{"compound": "Si(100) 2×1 with both atoms of every dimer bearing one Cl", "system": "etch step (*Si)2(*SiCl)SiCl + Br(g) → Si-Br-Si, with the radical bridging the two atoms whose bond has parted (Br• breaking the Si-Si dimer bond), surface area of 1.18 nm² per cell", "method": "RPBE//r2SCAN+rVV10", "remark": "r2SCAN+rVV10 missed its lab check on barriers; a barrierless path may exist; its electronic state is in doubt; other bonds change too; semilocal DFT tends to lower or remove radicals' barriers; the path was followed in a higher electronic state; the saddle covers only part of the step", "reverse barrier (from an intermediate) [eV]": 0.50}
{"compound": "hydroxylated α-cristobalite SiO2(101) (single silanols, 4.9 OH/nm²)", "system": "band of the O-H stretch of OH bonded to Hf and Si (one mode per cell) at the reacting site before the step Hf-O-H* + SiH(NMe2)3 → Hf-O-SiH(NMe2)2* + HNMe2 (earlier: HfCl4 binds at O-H and loses Cl as HCl, then H2O replaces the grafted group's Cl with OH, releasing HCl (three times)), in-plane cell area of 1.6 nm²", "method": "rev-vdW-DF2", "remark": "such values missed their lab check in r2SCAN+rVV10", "harmonic wavenumber [cm-1]": 3574}
{"compound": "a-In–Ga–Zn–O with cation ratio In:Ga:Zn = 1:3:6", "system": "Zn atom (bonded to 4 O; to 5 O without the defect; 2.53 Å from the defect) at an O vacancy (charge +2; the missing O was bonded to 1 Ga and 3 Zn; nearest metals Zn at 2.3 Å, Zn at 2.5 Å, Zn at 2.6 Å, Ga at 2.8 Å and Zn at 3.2 Å)", "method": "r2SCAN", "remark": "not checked against measurements; a learned potential made the glass; includes a lasting rearrangement of the glass; without the cell's charged background, about 0.2 eV higher per unit of positive charge; with the core hole its sign may differ", "initial-state Zn 1s binding-energy shift (relative to its element's mean in the defect-free film) [eV]": -0.21, "initial-state Zn 1s binding-energy shift (relative to the same atom without the defect) [eV]": 0.15}
{"compound": "diffusion of the Al vacancy along the coincidence interface of IrAl(110) with O-terminated α-quartz SiO2(0001)", "system": "10:6 lattice match, 0° rotation, strains of 1.4% and -0.6% in SiO2", "method": "RPBE", "remark": "the same calculation in r2SCAN missed its lab check; an idealized interface", "segregation energy from the same defect in bulk IrAl (negative if bound) [eV]": 1.43}
{"compound": "amorphous In-Zn-O with In:Zn = 1:3", "system": "Zn atom (bonded to 4 O; 2.16 Å from the defect) at an O vacancy holding one H (charge +1; as H on metal; the missing O was bonded to 1 In and 3 Zn; nearest metals In at 1.8 Å, Zn at 2.1 Å, Zn at 2.2 Å, Zn at 2.2 Å and In at 3.3 Å)", "method": "r2SCAN", "remark": "such values missed their lab check; a learned potential made the glass", "quadrupole coupling C_Q of ⁶⁷Zn [MHz]": 13.7, "field-gradient asymmetry η": 0.68}
{"compound": "Ga1 In1 O4 Zn1", "space_group": "R3m", "system": "Mg_Zn, ordered structure, neutral defects at 1 × 10²⁰ cm⁻³, 300 K, RTA", "method": "r2SCAN + T-matrix and Boltzmann transport", "remark": "this method missed its lab check; the real, disordered material conducts heat much less well", "phonon mean free path (below which 50% of the heat is carried) [nm]": 180}
{"compound": "Ni1 Se7 Ta2", "space_group": "C2/m", "system": "at the r2SCAN equilibrium geometry, lattice constants ordered b < a < c", "method": "LAK", "remark": "without dispersion, so weakly bound layers or chains may lie too far apart; its Fermi surface is small, so slight doping could change this greatly", "mean Fermi velocity [×10⁵ m/s]": 2.71}
{"compound": "hydroxylated monoclinic HfO2(001), with 7.6 bridging OH per nm²", "system": "etch step *Hf + *OH + HF(g) + NH3(g) → *Hf-F + H2O(g) + NH3(g) (HF turning OH into H2O, with NH3 as the proton's relay), 1.06 nm² cell", "method": "rev-vdW-DF2//r2SCAN+rVV10", "remark": "not checked against measurements; a barrierless path may exist; a higher saddle may lie on the way; the saddle covers only a later part of the step", "activation barrier (from the start of the path) [eV]": 0.34, "transition-state energy (relative to the separated reactants) [eV]": -1.48}
{"compound": "amorphous In-Ga oxide (In:Ga = 1:2)", "system": "O atom (bonded to 3 Ga; 2.90 Å from the defect) at an O vacancy holding two H (charge +2; as one H on metal and a hydroxyl; the missing O was bonded to 3 Ga; nearest metals Ga at 2.0 Å, Ga at 2.1 Å, Ga at 2.3 Å, Ga at 2.8 Å and Ga at 3.1 Å)", "method": "LAK on r2SCAN geometries", "remark": "such values missed their lab check; a learned potential made the glass", "quadrupole coupling C_Q of ¹⁷O [MHz]": 4.03}
{"compound": "Co at the Mo(110)/TiN(111) coincidence interface with N-terminated TiN", "system": "one solute atom per 0.98 nm², with TiN strained 0.2% and -2.7% to fit a 14:13 surface-cell match at 0.8° rotation", "method": "r2SCAN", "remark": "not checked against measurements; an idealized interface, with no sites tried inside the TiN; the fracture surfaces are metastable", "free-surface segregation energy from a substitutional site in bulk Mo (negative if bound) (solute on the TiN fracture surface) [eV]": -1.48}
{"compound": "reaction Ti(N(CH3)2)2Cl2* + Si* → Ti(N(CH3)2)2Cl* + SiCl* on Si/Ti-terminated Ti5Si3(0001)", "method": "harmonic transition-state theory on optB88-vdW//rev-vdW-DF2", "remark": "the same calculation in rev-vdW-DF2 missed its lab check on barriers; the program warned about an electronic state; the barrier may be far too high, as the path may not begin at the reactant's lowest pose; only an estimate, as no saddle converged", "log10 of the forward rate constant in s⁻¹ (200 °C, per site at unit coverages)": 2.9, "log10 of the forward rate constant in s⁻¹ (300 °C, per site at unit coverages)": 4.7, "log10 of the forward rate constant in s⁻¹ (400 °C, per site at unit coverages)": 5.9, "log10 of the backward rate constant in s⁻¹ (300 °C, per site at unit coverages)": 4.8}
{"compound": "clean monoclinic ZrO2(-111)", "system": "ordered monolayer of the sulfonic acid C10H5F17O3S (R-SO3H → RSO3* + H*, R = 1H,1H,2H,2H-perfluorodecyl, H* on a surface anion), packing density 3.38 molecules/nm², 3 per supercell", "method": "BEEF-vdW on rev-vdW-DF2 geometries", "remark": "this kind of calculation missed its lab check; such changes were mostly too negative", "change in work function on coating (the step in the vacuum level, with no band bending) [eV]": 0.79}
{"compound": "rutile GeO2", "space_group": "P42/mnm", "system": "W_Ge, direction-averaged, q = +2, n_def = 1e20 cm⁻³, carrier-phonon scattering not included", "method": "PBEsol (partly with r2SCAN force constants) + T-matrix and Boltzmann transport", "remark": "the same calculation in r2SCAN missed its lab check on dopants that give free carriers; the defect's scattering is probably a little low; rough, as a distortion around the defect is nearly unstable", "lattice thermal conductivity at 200 K [W/(m K)]": 45.8, "lattice thermal conductivity at 400 K [W/(m K)]": 24.0, "lattice thermal conductivity at 600 K [W/(m K)]": 16.4}
{"compound": "4H-SiC", "space_group": "P63mc", "system": "Si on C's site next to vanadium (V, which isn't a vacancy) on Si's site, 4H polytype, charge +2, spin 1/2, on the hexagonal site of C and the hexagonal site of Si, about Cs symmetry, nucleus: C with 4 Si at 1.89 to 1.95 Å and 1 V at 2.14 Å, 2.14 Å from the atom with the most spin, mean of 2 alike", "method": "HSE06", "principal ¹³C hyperfine value (smallest in size) [MHz]": 0.67, "principal ¹³C hyperfine value (middle in size) [MHz]": -7.10, "principal ¹³C hyperfine value (largest in size) [MHz]": -9.34, "core-polarization part of the isotropic ¹³C hyperfine coupling [MHz]": -2.64}
{"compound": "hydroxylated alpha-phase Al2O3 (0001) with 15.3 × 10¹⁴ bridging OH groups per cm²", "system": "Al atom (in CH2Al; bonded to C, and to 3 O of the surface) of the adsorbed product of the step O-AlMe2* → O-Al(CH2)* + CH4 (earlier: AlMe3 monomer binds at O-H and loses Me as CH4), coverage = 0.73/nm2", "method": "HSE06 ΔSCF on r2SCAN+rVV10 geometries", "remark": "its lab check passed, but had no case like this; the product may have lower forms", "core-level Al 2p3/2 binding-energy shift (relative to the substrate's own line) [eV]": -0.81}
{"compound": "SiH3Cl adsorbed on Si-terminated TaSi2(10-12) precovered with 11.8 Si per nm²", "system": "1.53 nm² cell", "method": "optB88-vdW//rev-vdW-DF2", "remark": "the same calculation in rev-vdW-DF2 missed its lab check on clean surfaces", "adsorption energy (negative if bound) [eV]": -0.50}
{"compound": "clausthalite (PbSe)", "system": "Au_i", "method": "DD-RSH-CAM + a hydrogenic model with r2SCAN's band mass", "remark": "a lower state may be missing; spin-orbit coupling matters here, and is left out; less sure for a partly filled d or f shell; this method missed its lab check", "transition level above valence band (+1/0) [eV]": 0.54, "transition level below conduction band (+1/0) [eV]": 0.00}
{"compound": "CoCp(CO)2 adsorbed on Si-terminated CoSi2(111) precovered with 6.1 I per nm²", "system": "1.49 nm² cell", "method": "rev-vdW-DF2", "remark": "the search may have missed a lower arrangement of the layer; a rough estimate, and no saddle; the path's top lies elsewhere", "energy to press the molecule through the layer, relative to the gas [eV]": 0.67}
{"compound": "Si3H8 adsorbed on Si-terminated tetragonal WSi2(112) precovered with 9.6 CO per nm²", "system": "1.24 nm² cell", "method": "RPBE//rev-vdW-DF2", "remark": "the same calculation in rev-vdW-DF2 missed its lab check on clean surfaces; the surface itself rearranges; the layer rearranges into a lower form than its reference; the layer has a lower arrangement that the search missed; the search may have missed a lower arrangement of the layer; may include a further rebuilding of the surface; the layer is metastable", "adsorption energy (negative if bound) [eV]": 0.27, "change in adsorption energy from the clean surface (positive if weaker) [eV]": -0.01}
{"compound": "AlN(10-10) surface with each top-layer Al capped by one NH2 and each top-layer N by one H", "system": "band of the less bonded N-H stretch of hydrogen-bonded NH2 bonded to Al (one mode per cell) at the reacting site after the step N-H* + HfCl4 → N-HfCl3* + HCl, in-plane cell area of 0.9 nm²", "method": "HSE06-D3(BJ)", "remark": "the product may have lower forms", "mean length of the stretching bonds [Å]": 1.008}
{"compound": "manganese-doped InAs (F-43m) with a dopant concentration of 5.6×10²⁰ atoms/cm³ (3.12% of the indium replaced)", "system": "without spin-orbit coupling, r2SCAN+rVV10 cell size and shape kept as before doping, periodically spaced neutral dopants", "method": "LAK on r2SCAN geometries", "remark": "not checked against measurements", "magnetic moment per dopant [μB]": 4.04, "magnetic moment on Mn [μB]": 4.16, "magnetic moment on Mn's neighbors [μB]": -0.20}
{"compound": "Si on Ga's site with added H near the interface of Si3N4 on the polar faces of GaN", "system": "depth 5.9 Å in the GaN, Ga-polar (0001) face against Si3N4, interface 1", "method": "r2SCAN", "remark": "one site in one model; the passivant doesn't stay bonded at the defect; this method missed its lab check", "N-H bond length (charge state +2) [Å]": 1.014, "harmonic N-H stretch wavenumber (charge state +2) [cm-1]": 3483, "anharmonic N-H stretch wavenumber (charge state +2) [cm-1]": 3329, "harmonic N-D stretch wavenumber (charge state +2) [cm-1]": 2545, "anharmonic N-D stretch wavenumber (charge state +2) [cm-1]": 2462}
{"compound": "gaseous InCl2(OEt)", "system": "name: dichloro(ethoxo)indium", "method": "binary-encounter-Bethe (BEB) theory on G0W0 levels//ωB97X-D3(BJ)", "remark": "not checked against measurements", "electron-impact ionization rate coefficient (Maxwellian electrons, kT = 2 eV) [m³/s]": 3e-16, "electron-impact ionization rate coefficient (Maxwellian electrons, kT = 3 eV) [m³/s]": 2.9e-15, "electron-impact ionization rate coefficient (Maxwellian electrons, kT = 5 eV) [m³/s]": 2.1e-14, "electron-impact ionization rate coefficient (Maxwellian electrons, kT = 10 eV) [m³/s]": 1.2e-13}
{"compound": "gaseous Zn(CH2SiMe3)Cl", "system": "name: chloro(trimethylsilylmethyl)zinc", "method": "binary-encounter-Bethe (BEB) theory on G0W0 levels//ωB97X-D3(BJ)", "remark": "not checked against measurements", "total electron-impact ionization cross section at 100 eV [Å²]": 21.4, "total electron-impact ionization cross section at 200 eV [Å²]": 17.0, "total electron-impact ionization cross section at 500 eV [Å²]": 10.2, "total electron-impact ionization cross section at 1000 eV [Å²]": 6.28}